r2SCAN+rVV10 gives a surface Cu atom (bonded to 9 Cu, and to Zr of the adsorbate; 0.1 Å above the adsorbate-free surface's top heavy atom) beside intact adsorbed Zr(NEtMe)4 on bare Cu(111) (coverage 0.67 per nm²) a smallest bond length d(Cu–Cu) of 2.46 Å, a longest Cu-Cu bond distance of 2.58 Å and a surface–adsorbate Cu–Zr bond length of 3.08 Å.